{"compound": "diamond cubic Si", "system": "substitutional Er, q = +1, Er displaced from the lattice site after relaxation", "method": "r2SCAN + T-matrix", "remark": "not checked against measurements; rough, as its electronic state depends on the k-points; sensitive to a small gap between the defect's levels", "lowest resonant phonon-scattering frequency (sharp or broad, from the scattering phase shifts) [THz]": 1.3}
{"compound": "alpha-quartz SiO2", "space_group": "P3221, #154", "system": "complex formed by a Hf substitutional on Si and a P substitutional on Si, charge 0, spin 1/2, about C1 symmetry, nucleus: Hf with 5 O at 1.91 to 2.82 Å, part of the defect, 3.17 Å from the atom with the most spin", "method": "r2SCAN on HSE06 geometries", "remark": "this charge is never the stable one; the isotropic part lacks core polarization", "isotropic ¹⁷⁷Hf hyperfine coupling a [MHz]": 3.98, "axial ¹⁷⁷Hf hyperfine coupling b (A∥ = a + 2b) [MHz]": 0.22}
{"compound": "monoclinic HfO2", "system": "complex formed by an In substitutional on Hf and a Sn substitutional on Hf, charge 0, spin 1/2, about C1 symmetry, nucleus: O with 3 Hf at 2.03 to 2.16 Å, 2.77 Å from the atom with the most spin", "method": "PBEsol on HSE06 geometries", "remark": "a lower, rearranged state exists", "isotropic ¹⁷O hyperfine coupling a [MHz]": -4.65, "axial ¹⁷O hyperfine coupling b (A∥ = a + 2b) [MHz]": -11.8, "quadrupole coupling eQVzz/h of ¹⁷O [MHz]": -1.24, "net spin on the atom (in its Voronoi cell) [electrons]": 0.075}
{"compound": "bixbyite In2O3", "space_group": "Ia-3, #206", "system": "interstitial Na atom, charge state +1, free-carrier scattering neglected, defect concentration 1 × 10²⁰ cm⁻³", "method": "PBEsol (partly with r2SCAN force constants) + T-matrix and Boltzmann transport", "remark": "the same calculation in r2SCAN missed its lab check on dopants that give free carriers; the defect's scattering is probably a little low", "mean phonon-defect scattering rate from the force-constant change alone (0.5 THz) [ns⁻¹]": 0.014, "mean phonon-defect scattering rate from the force-constant change alone (1 THz) [ns⁻¹]": 0.28, "mean phonon-defect scattering rate from the force-constant change alone (1.5 THz) [ns⁻¹]": 1.8, "mean phonon-defect scattering rate from the force-constant change alone (2 THz) [ns⁻¹]": 7.5, "mean phonon-defect scattering rate from the force-constant change alone (3 THz) [ns⁻¹]": 58, "mean phonon-defect scattering rate from the force-constant change alone (4 THz) [ns⁻¹]": 69}
{"compound": "4H-SiC", "system": "complex formed by a Si-on-C antisite defect and an interstitial O atom, 4H polytype, charge -2, on the C site with 4 Si at 1.88 to 1.90 Å, atom: C with 4 Si at 1.80 to 1.95 Å and 1 O at 2.33 Å, 2.3 Å from the defect", "method": "PBEsol ΔSCF on r2SCAN geometries", "remark": "such values missed their lab check", "core-level C 1s binding-energy shift (relative to the same site in the perfect crystal) [eV]": -1.43, "core-level C 1s binding-energy shift (relative to the mean over C's sites in the perfect crystal) [eV]": -1.41}
{"compound": "Ru(0001) slab with an ordered (2×2) overlayer of O adatoms in threefold hcp positions (¼ monolayer)", "system": "O atom (bonded to W, and to Ru of the surface) of intact adsorbed WOCl4, at a coverage of 0.99/nm²", "method": "PBEsol ΔSCF on r2SCAN+rVV10 geometries", "remark": "its lab check passed, but had no case like this; at best metastable, as a reacted form is lower", "core-level O 1s binding energy (from the Fermi level, calibrated to one measured line) [eV]": 530.64}
{"compound": "ZnTe", "space_group": "F-43m, #216", "system": "interstitial H atom, charge -1, C2v symmetry, local vibrational mode: the 3rd highest of 4, a bend or wag of H across its bonds to Zn and Zn", "method": "PBEsol at r2SCAN's lattice", "harmonic wavenumber (64-site cell, one k-point) [cm-1]": 635}
{"compound": "gas-phase ligand exchange W((CH3)3CN)2(N(CH3)2)2 + Si2H6 → WH((CH3)3CN)2(N(CH3)2) + CH3N(CH3)SiH2SiH3", "method": "ωB97X-D3(BJ)", "W-H distance (new bond in the first product) [Å]": 1.73, "W-H Mayer bond order (new bond in the first product)": 0.99, "Hirshfeld charge on the W in the first product [e]": 0.55, "Si-N distance (new bond in the second product) [Å]": 1.72, "Si-N Mayer bond order (new bond in the second product)": 1.12, "Hirshfeld charge on the Si at the reaction site in the second product [e]": 0.26}
{"compound": "In_n (n = 6) on bare rutile-phase TiO2(110)", "system": "energetically preferred 3D or upright adsorption geometry", "method": "r2SCAN+rVV10", "remark": "depends on the slab's thickness", "shortest In-In distance within the cluster [Å]": 2.95, "shortest distance to a surface O atom [Å]": 2.20, "net Bader charge on the cluster [e]": 2.69, "net Hirshfeld spin moment on the cluster [μB]": 0.8, "adhesion energy against the free cluster frozen in this shape (positive if bound) [eV]": 5.58}
{"compound": "OOH on MeCp-covered Rh(111) (MeCp coverage 1.9 nm⁻²)", "system": "supercell area of 1.57 nm²", "method": "rev-vdW-DF2", "remark": "this method missed its lab check on clean surfaces; an adsorbed state may be short-lived", "formation energy (against H2O(g) and H2(g)) [eV]": 2.86}
{"compound": "ordered Hf0.5Zr0.5O2", "space_group": "Pc, #7", "system": "complex formed by an Al substitutional on Zr and an O vacancy, polar orthorhombic phase, Hf and Zr in alternate (001) planes, charge 0, spin 1/2, on the O site with 2 Hf and 2 Zr at a mean 2.19 Å, about C1 symmetry, nucleus: Hf with 6 O at 2.03 to 2.25 Å, 3.44 Å from the atom with the most spin", "method": "DD-PBE0 on HSE06 geometries", "remark": "hardly checked against measurements for such a metal; the isotropic part lacks core polarization", "isotropic ¹⁷⁷Hf hyperfine coupling a [MHz]": 13.6, "axial ¹⁷⁷Hf hyperfine coupling b (A∥ = a + 2b) [MHz]": 6.19}
{"compound": "the reaction Pt(MeCp)(CH3)3* + O* → Pt(cyclo[C(CH2)CHCHCHCH])(CH3)3* + OH* on Pt(111)", "method": "harmonic transition-state theory on RPBE//rev-vdW-DF2", "log10 of the forward rate constant in s⁻¹ (200 °C, per site at unit coverages)": 5.4, "log10 of the forward rate constant in s⁻¹ (300 °C, per site at unit coverages)": 6.6, "log10 of the forward rate constant in s⁻¹ (400 °C, per site at unit coverages)": 7.5}
{"compound": "amorphous oxide with a metal composition of In:Ga:Zn = 2:1:3", "system": "metal with a share of the trapped electrons at interstitial H (charge -1; with two electrons trapped on metals)", "method": "HSE06 ΔSCF on r2SCAN geometries", "remark": "not checked against measurements; a learned potential made the glass; some sites may ionize in a larger cell; some sites aren't minima in HSE06; most sites include a lasting rearrangement of the glass; most sites are probably less stable than at charge +1", "scatter (1σ) of the core-level In 3d binding-energy shift (over 29 sites where that is In) [eV]": 0.37}
{"compound": "theta-Al2O3", "system": "complex formed by a Mg substitutional on Al and a Si substitutional on Al, ground-state configuration in each charge state", "method": "HSEsol", "remark": "the supercell may bias an open shell's anisotropy; not checked against measurements", "slope of the formation energy with tensile biaxial strain in the (001) plane (charge +1, Fermi level at the valence band top) [meV/%]": -99, "slope of the formation energy with tensile strain under uniaxial stress along [100] (charge +1, Fermi level at the valence band top) [meV/%]": -32}
{"compound": "surface reaction in which Ir(cod)(Cp)* splits into Ir(cyclo[CCHCHCHCH])(cod)* and H* on an Ir(211) slab", "system": "cod: 1,5-cyclooctadiene", "method": "rev-vdW-DF2", "remark": "the barrier may be far too high, as the path may not begin at the reactant's lowest pose; DFT didn't follow the whole path", "C-H distance in the transition state (breaking bond) [Å]": 1.19, "magnitude of the transition state's imaginary frequency (rigid slab) [cm-1]": 79, "net Bader charge on the adsorbate in the transition state [e]": -0.01, "zero-point correction to the forward barrier [eV]": -0.18}
{"compound": "decomposition of surface-bound N2H4 to surface-bound NH2NH and H on Mo(110) with 7.1 coadsorbed CO per nm²", "system": "supercell area of 1.12 nm²", "method": "RPBE//rev-vdW-DF2", "remark": "any barrier to entering the layer is left out", "energy of the transition state relative to the gas-phase reactant [eV]": -0.27}